First-principles data

According to r2SCAN+rVV10, trigonal lanthanum gallium phosphide (LaGa2P3) (space group P3m1) has a volume per atom of 23 Å³/atom. At the r2SCAN+rVV10 level, monoclinic LaCu(CO3)2 (space group P21) (no spin) shows a volume per atom of 13 Å³/atom. At the PET-MAD, harmonic, on a structure that the potential relaxed and DFT didn't level, monoclinic titanium tin silicide (TiSnSi) (space group P21/m) shows a lowest Γ-point optical phonon frequency from a machine-learned potential (negative if imaginary) of 10 1/cm, an ω_max(Γ) (MLIP, no LO-TO splitting) of 445 1/cm, a MLIP-predicted frequency of the softest cell-doubling mode (negative for an unstable mode) of -41 1/cm, a largest imaginary phonon frequency from a machine-learning potential (given as negative, 0 if none) of -41 1/cm and a MLIP maximum phonon frequency of 453 1/cm. At the r2SCAN level, trigonal strontium zinc nitride (SrZn2N2) (space group P-3m1) shows a shear modulus of 83 GPa and a modulus of elasticity of 203 GPa. According to r2SCAN, rhombohedral Fe6CoPt intermetallic (space group R-3m) has a calculated density of 10.00 g/cm³, a formation energy ΔEcp relative to the most competing phases of 17 meV/atom, a cohesive energy per atom of 4.96 eV per atom and an electronic density of states at the Fermi level N(EF) of 0.39 per eV per atom. According to r2SCAN, triclinic copper molybdenum oxide (Cu5MoO4) (space group P-1) has a magnetization M of 0.0 μB per atom. According to r2SCAN+rVV10, Ag4MnO3S (space group P1) has a volume per atom of 15 Å³/atom. According to r2SCAN, rhombohedral terbium osmium oxide (Tb6OsO12) (space group R-3) has an E_f of -3.3 eV per atom. According to r2SCAN, rhombohedral scandium hafnium nitride (Sc6HfN6) (space group R-3) has a theoretical energy gap of 0.0 eV. At the r2SCAN+D4 level, trigonal Cd2SeI2 (space group P-3m1) shows a magnetization M of 0.0 μB per atom. According to r2SCAN, monoclinic YAlSiO5 (space group P21/c) has a volume per atom of 12 Å³/atom. At the r2SCAN level, Sc2In2N3 (space group P4/mmm) shows a theoretical energy gap of 0.0 eV. According to HSE06, monoclinic MgCN2 (space group C2/m) has a theoretical energy gap of 4.7 eV. According to r2SCAN, hexagonal hafnium cadmium boride (Hf3CdB4) (space group P-6m2) has a bulk modulus K of 169 GPa. At the r2SCAN level, orthorhombic lithium ytterbium magnesium sulfide (Li2YbMgS3) (space group Pnma) shows a volume per atom of 20 Å³/atom. According to r2SCAN, tetragonal zirconium rhenium oxide (ZrReO4) (space group I41md) has a bulk modulus K of 236 GPa. According to r2SCAN, triclinic Mn4FeCo7Zn8 intermetallic (space group P1) has a maximum local magnetic moment of 3.67 μB, a μ_0M_s of 1.31 T, an abs(P(EF)) of 20 % and an energy advantage of parallel spin alignment over the best alternative arrangement of 21 meV per magnetic atom. According to r2SCAN, orthorhombic calcium chromium nitride (CaCrN2) (space group Fdd2) has a maximum local magnetic moment of 1.68 μB, a μ_0M_s of 0.45 T, an abs(P(EF)) of 100 % and an energy advantage of parallel spin alignment over the best alternative arrangement of 63.5 meV per magnetic atom. According to r2SCAN+rVV10, triclinic molybdenum technetium bromide (MoTcBr7) (space group P-1) has a calculated density of 4.41 g/cm³, a formation energy ΔEcp relative to the most competing phases of 34 meV/atom and a cohesive energy per atom of 3.18 eV per atom. At the HSE06 level, rhombohedral copper zirconium nitride (CuZr2N3) (space group R-3m) shows a theoretical minimum direct band gap of 2.55 eV. According to r2SCAN, the (11-21) hexagonal Co3Pd3GeSi2 surface (space group P-62m) has a specific surface energy of 1.4 J m-2. According to r2SCAN, BaMo2O7 (space group P21/c) (no spin) has a theoretical energy gap of 3.0 eV. According to r2SCAN, orthorhombic barium calcium magnesium silicide (Ba2CaMgSi2) (space group Pmc21) has a theoretical energy gap of 0.4 eV. According to AFQMC on the volume (against r2SCAN), rhombohedral magnesium zinc gallium nitride (MgZn2GaN3) (space group R3m) has an AFQMC volume correction of 1.0 %.